Calculated properties

Formula	Symmetry	Case	Method	Theoretical band gap [eV]	experiment
α-GeTe	R3m	+4.5% shear strain between [1-100] and [11-20]	HSE06	0.3	unstrained GeTe (R3m): optical gap = 0.5 eV